Calculated properties

With r2SCAN+rVV10, we obtain for monoclinic (P21/c) HfO2 with Y on 3.12% of the cation sites, Sc on 3.12% of the cation sites and compensating vacancies on 1.56% of the O sites (stress-free, one quasi-random Hf30YScO63 cell) a mean Born effective charge of Y of 3.94 e, a mean Born effective charge of Hf of 5.11 e, a mean Born effective charge of Sc of 3.76 e and a mean Born effective charge of O of -2.55 e. With r2SCAN+rVV10, we obtain for tetragonal (P42/nmc) HfO2 with Y on 6.25% of the cation sites and compensating vacancies on 1.56% of the O sites (clamped to the polar phase's (001) plane at -3% biaxial strain, in its own lowest orientation, one quasi-random Hf30Y2O63 cell) a mean Born effective charge of Y of 3.96 e, a mean Born effective charge of Hf of 5.26 e and a mean Born effective charge of O of -2.63 e. Calculations on polar orthorhombic (Pca2_1) HfO2, Y on 6.25% of cation sites, Gd on 6.25% of cation sites, compensating O vacancies on 3.12% of O sites (unstressed, disorder represented by a single Hf28Y2Gd2O62 quasirandom cell) with r2SCAN+rVV10 yield a mean Born effective charge of Y of 3.96 e, a mean Born effective charge of Hf of 5.13 e, a mean Born effective charge of Gd of 3.98 e and a mean Born effective charge of O of -2.57 e. Calculations on t-ZrO2:Y (P42/nmc) with 6.25% Y on the cation sublattice and 1.56% charge-compensating V_O on the O sublattice (lattice-matched to the polar phase's (001) plane under +2% biaxial strain, own minimum-energy orientation, cation disorder from a single Zr30Y2O63 SQS) with r2SCAN+rVV10 (remark: the tetragonal cell is distorted, and is tetragonal only on average) yield a mean Born effective charge of Y of 3.98 e, a mean Born effective charge of Zr of 5.30 e and a mean Born effective charge of O of -2.65 e. With r2SCAN+rVV10, we obtain for tetragonal (P42/nmc) Hf0.5Zr0.5O2 with Y on 6.25% of the cation sites and compensating vacancies on 1.56% of the O sites (clamped to the polar phase's (001) plane at 0% biaxial strain, in its own lowest orientation, one quasi-random Hf15Zr15Y2O63 cell) (remark: the tetragonal cell is distorted, and is tetragonal only on average) a mean Born effective charge of Y of 3.97 e, a mean Born effective charge of Hf of 5.23 e, a mean Born effective charge of Zr of 5.33 e and a mean Born effective charge of O of -2.64 e. With r2SCAN+rVV10, we obtain for t-phase (P42/nmc) HfO2 with Y and Si dopants on 12.5% and 6.25% of the cation sites and compensating vacancies on 3.12% of the O sublattice (unstressed, disorder represented by a single Hf26Y4Si2O62 quasirandom cell) (remark: the tetragonal cell is distorted, and is tetragonal only on average; the cell is held, and may deform if free) a mean Born effective charge of Y of 3.92 e, a mean Born effective charge of Hf of 5.18 e, a mean Born effective charge of Si of 3.61 e and a mean Born effective charge of O of -2.54 e. With r2SCAN+rVV10, we obtain for t-HfO2:Y (P42/nmc) with 12.5% Y on the cation sublattice and 3.12% charge-compensating V_O on the O sublattice (lattice-matched to the polar phase's (111) plane under 0% biaxial strain, own minimum-energy orientation, cation disorder from a single Hf28Y4O62 SQS) (remark: the tetragonal cell is distorted, and is tetragonal only on average) a mean Born effective charge of Y of 3.94 e, a mean Born effective charge of Hf of 5.19 e and a mean Born effective charge of O of -2.60 e. Calculations on t-HfO2:Y (P42/nmc) with 6.25% Y on the cation sublattice and 1.56% charge-compensating V_O on the O sublattice (unstressed, disorder represented by a single Hf30Y2O63 quasirandom cell) with r2SCAN+rVV10 yield a mean Born effective charge of Y of 3.97 e, a mean Born effective charge of Hf of 5.25 e and a mean Born effective charge of O of -2.63 e.